Calculated properties

At the PBE+D3(BJ) level, Bi1 Cl2 Pr1 S2 in P4mm, no. 99 shows a crystallographic density Dx of 5.953 g/cm^3, an average nearest-neighbor distance of 2.749 angstrom, a lattice parameter along the a axis of 4.219 angstrom, a lattice parameter c of 7.598 angstrom and an average distance from the S site to its first coordination shell of 2.940 angstrom.

At the PBEsol level, Ga1 In1 Sb2 in P3m1, no. 156 (-1% biaxial strain in the (0001) plane) shows a computed Eg of 0.00 eV. In experiments on unstrained Ga0.5In0.5Sb (alloy, F-43m), the band gap is 0.43 eV.

At the PET-OMat-S (machine-learned potential) level, ferroelectric LiNbO3 in R3c (+3% biaxial strain in the (11-20) plane) shows a strain energy per atom of 12.00 meV atom⁻¹ and an average in-plane normal stress (+ tensile, − compressive) of 5.578 GPa.

According to HSE06, PtS in P42/m has a computed direct band gap of 1.288 eV. Measurements on PtS (tetragonal, B17, P42/mmc) find a band gap of 0.64 eV (polycrystal, thermal gap, p-type).